DFT results

The recoil ejection of SiF2(OH) from the surface of α-cristobalite SiO₂(101) with 4.9 F per nm², after adding 3.7 HF per nm² (one run with SiF₂(OH) recoiling as a unit at an initial 13.49 eV along the outward normal, bound to the surface by 1 Si–O bond, its Si starting 1.03 Å below the uppermost atom, 1.63 nm² supercell at 0 K) was studied in r²SCAN molecular dynamics, where its local moment μ(SiF₂(OH)) (within atomic spheres, t = 124.43 fs) equals 0.34 μB.